Compound & Symmetry & Case & Theory & Near-Fermi-level density of states (DOS, window half-width ≈ 0.4 eV) [states/eV per atom] \\
\hline
hexagonal Nb3CN2 & No. 187 & neutral vacancy on the C sublattice (V_C), supercell of 24 atoms & PBE & 0.345 \\